At the r2SCAN level, defect complex V_O + 2 H near the heterointerface of a monoclinic HfO2(001) film on amorphous SiO2 (6.2 Å into the amorphous SiO2 from interface 1) (remark: one site in one model; shallow levels aren't counted; the passivant doesn't stay bonded at the defect; includes a wider rearrangement of the stack) shows a preferred charge state with EF at the top of the valence band of monoclinic HfO2 of 4 e and a lowest-formation-energy charge state for EF at the conduction band edge of m-HfO2 of 0.00 e.